[r²SCAN+rVV10] AlN(0001), with NH2 on three in four of the top Al atoms and NH3 on the rest, carrying the product of N-H* + MoOCl4 → N-MoOCl3* + HCl, H2 adsorbed, 1.00 nm² cell (remark: the polar slab has an unscreened field; the precursor's own reaction is doubtful; the reference surface relaxed to a lower form): shortest adsorbate–surface H–Cl distance (H of the adsorbate, Cl of the surface) = 3.00 Å, adsorbate net charge from Bader analysis = 0.00 e